Simulation summary

Compound  System  Method  Remark  Result
bare W(110) surface  reaction HfCl4 → HfCl3* + Cl* at a full inhibitor layer of thiophene (bound by thiophene → C4H4S*; 2.7 per nm²), surface cell area 1.48 nm²  rev-vdW-DF2//r2SCAN+rVV10  not checked against measurements; from a constrained structure, not a true saddle  TS energy relative to separated reactants -0.37 eV; transition-state energy relative to the adsorbed state 0.27 eV; change in transition-state energy due to the inhibitor (inhibited − uninhibited, most favorable site on each) 2.25 eV
amorphous SiO2 with 4.1 OH/nm²  reaction [C4H11O2Si]* + Ru(tmm)(CO)3 → [C4H11O2Si]Ru(tmm)(CO)2* + CO (Ru(tmm)(CO)3 = tricarbonyl(trimethylenemethane)ruthenium) at a full inhibitor layer of butyltrihydroxysilane (bound by Si(nBu)(OH)3 + H* → SiC4H11O2* + H2O; 2.8 per nm²), less one molecule per cell,, surface cell area 1.45 nm²  ωB97M-V//r2SCAN+rVV10  not checked against measurements; from a constrained structure, not a true saddle; one patch of a glass that a learned potential made; the slab has a lower form  TS energy relative to separated reactants 1.15 eV; transition-state energy relative to the adsorbed state 1.86 eV
amorphous Al2O3 with 7.2 OH/nm²  reaction HfI4 → HfI3* + I*, surface cell area 1.11 nm²  optB88-vdW//r2SCAN+rVV10  r2SCAN+rVV10 missed its lab check on barriers; one patch of a glass that a learned potential made; other bonds change too; the slab has a lower form  TS energy relative to separated reactants -1.97 eV
amorphous Si3N4, surface groups: 4.3 NH2/nm² + 4.3 NH/nm²  reaction N-H* + Ru(tmm)(CO)3 → N-Ru(CO)3(tmm·H)* (Ru(tmm)(CO)3 = tricarbonyl(trimethylenemethane)ruthenium) at a full inhibitor layer of butanal (bound by butanal → C4H8O*; 0.9 per nm²), surface cell area 1.16 nm²  HSE06-D3(BJ)//r2SCAN+rVV10  not checked against measurements; from a constrained structure, not a true saddle; its edge-sharing tetrahedra may be unusually reactive; one patch of a glass that a learned potential made; the slab has a lower form; the true top may be higher  TS energy relative to separated reactants 0.19 eV; transition-state energy relative to the adsorbed state 1.01 eV; change in transition-state energy due to the inhibitor (inhibited − uninhibited, most favorable site on each) -0.16 eV
OH-covered Cu2O(100) (5.6 bridging OH per nm²), a model for native Cu oxide  reaction HfCl4 → HfCl3* + Cl* at a full inhibitor layer of (dimethylamino)trimethylsilane (bound by SiMe3(NMe2) + H* → SiC3H9* + C2H7N; 2.8 per nm²), surface cell area 1.43 nm²  HSE06-D3(BJ)//r2SCAN+rVV10  not checked against measurements  TS energy relative to separated reactants 0.56 eV; transition-state energy relative to the adsorbed state 1.05 eV; change in transition-state energy due to the inhibitor (inhibited − uninhibited, most favorable site on each) 1.84 eV
amorphous HfO2 with 6.7 OH/nm²  reaction O-H* + HfCp(NMe2)3 → O-Hf(C5H5)(NMe2)2* + HNMe2 (HfCp(NMe2)3 = (cyclopentadienyl)tris(dimethylamido)hafnium) at a full inhibitor layer of ethanol (bound by EtOH + OH* → C2H5O* + H2O; 5.9 per nm²), surface cell area 1.19 nm²  rev-vdW-DF2//r2SCAN+rVV10  not checked against measurements; a surface atom is drawn up, over an unknown barrier; an unconfirmed saddle; one patch of a glass that a learned potential made  TS energy relative to separated reactants 1.78 eV; transition-state energy relative to the adsorbed state 2.48 eV; change in transition-state energy due to the inhibitor (inhibited − uninhibited, most favorable site on each) 3.18 eV
bare Ru(0001) surface  reaction Hf(NMe2)4 → Hf(NMe2)3* + NMe2* (Hf(NMe2)4 = tetrakis(dimethylamido)hafnium) at a full inhibitor layer of 3-hexyne (bound by hexyne → C6H9* + ½ H2; 3.2 per nm²), less one molecule per cell,, surface cell area 1.57 nm²  r2SCAN+rVV10  not checked against measurements; from a constrained structure, not a true saddle  TS energy relative to separated reactants 1.29 eV; transition-state energy relative to the adsorbed state 1.98 eV; change in transition-state energy due to the inhibitor (inhibited − uninhibited, most favorable site on each) 4.48 eV
amorphous TiO2 with 4.1 OH/nm²  reaction O-H* + Ru(EtCp)2 → O-Ru(EtCp)* + EtCpH (Ru(EtCp)2 = bis(ethylcyclopentadienyl)ruthenium) at a full inhibitor layer of acetic acid (bound by AcOH + OH* → C2H3O2* + H2O; 4.1 per nm²), less one molecule per cell,, surface cell area 1.46 nm²  optB88-vdW//r2SCAN+rVV10  not checked against measurements; an unconfirmed saddle; one patch of a glass that a learned potential made  TS energy relative to separated reactants 0.71 eV; transition-state energy relative to the adsorbed state 2.10 eV; change in transition-state energy due to the inhibitor (inhibited − uninhibited, most favorable site on each) 0.68 eV
bare TiN(100)  reaction WCl5 → WCl4* + Cl* at a full inhibitor layer of acetylacetone (enol) (bound by Hacac → C5H7O2* + ½ H2; 3.4 per nm²), 1.78 nm² cell  rev-vdW-DF2//r2SCAN+rVV10  not checked against measurements  TS energy relative to separated reactants 0.34 eV; change in transition-state energy due to the inhibitor (inhibited − uninhibited, most favorable site on each) 4.60 eV; ΔE_r for forming the adsorbed products from the non-interacting reactants -0.43 eV